Task: estimate the r2SCAN+rVV10 result for one He atom in SiO2 (amorphous, densified) (at one cell's bottleneck, in a ring of 10 Si and 10 O atoms, centred 1.9 Å from the nearest atom of the undisturbed glass, closest contact He to O 2.16 Å, at the transition state) (remark: the glass is a bond-switching model).
Answer: harmonic wavenumber of the guest with the glass held still (highest mode) 600 cm-1 and harmonic wavenumber of the guest with the glass held still (2nd highest mode) 270 cm-1

Q: What does HSE06 on r2SCAN geometries give for an O atom (bonded to 1 In and 2 Ga; 2.72 Å from the defect) at interstitial H (charge -1; as H on metal; nearest metals Ga at 1.6 Å, Ga at 2.2 Å, In at 2.2 Å, Ga at 2.8 Å and Zn at 3.0 Å) in amorphous InGaZnO4 cooled from the melt at 270 K/ps (remark: such values missed their lab check; a learned potential made the glass; usually not the lowest form at this charge)?
A: The quadrupole coupling C_Q of ¹⁷O is 5.49 MHz.

Task: estimate the r2SCAN+rVV10 result for AlMe2Cl adsorbed on 4H-SiC(0001), with one H on each top Si atom (coverage 1.02 per nm², intact) (remark: not checked against measurements).
Answer: adsorption energy (against half a free [AlMe2Cl]2 molecule) 0.34 eV

Q: What does DFT-HSE06 give for Ge on Si's site next to a vacancy of Si in diamond cubic Si in Fd-3m (in its lowest form at each charge) (remark: the spin is unsure)?
A: The change in formation energy at a hydrostatic volume change of -1.5% (charge 0) is -203 meV, the change in formation energy at a hydrostatic volume change of +1.5% (charge 0) is 172 meV, the change in formation energy at -2% biaxial strain in the (001) plane in the most favourable orientation (charge 0) is -904 meV, the change in formation energy at +2% biaxial strain in the (001) plane in the most favourable orientation (charge 0) is 31 meV, the change in formation energy at -1% strain under uniaxial stress along [110] in the most favourable orientation (charge 0) is -199 meV and the change in formation energy at +1% strain under uniaxial stress along [110] in the most favourable orientation (charge 0) is 8 meV.

Q: What does ωB97M(2) with measured sublimation enthalpies give for the reaction Ru(CH2CHCHCH2)(CO)3(g) + H2(g) → Ru(s) + 2 C2H4(g) + 3 CO(g) (remark: the same calculation in ωB97M-V missed its lab check)?
A: The reaction enthalpy at 298 K is 2.15 eV.

Q: What does r2SCAN ΔSCF on r2SCAN+rVV10 geometries give for a surface Hf atom (bonded to 6 O, and to C of the adsorbate; 1.6 Å below the adsorbate-free surface's top heavy atom) beside intact adsorbed (2,4-dimethylpentadienyl)(ethylcyclopentadienyl)ruthenium on hydroxylated monoclinic HfO2(-111), with 2.3 terminal OH and 2.3 bridging OH per nm² (coverage 0.76 per nm²) (remark: its lab check passed, but had no case like this; its calibration, in a metal, may not carry over; less sure for a transition metal in a compound)?
A: The core-level Hf 4f7/2 binding energy (from the vacuum level of the adsorbate-free surface, calibrated to one measured line) is 21.48 eV.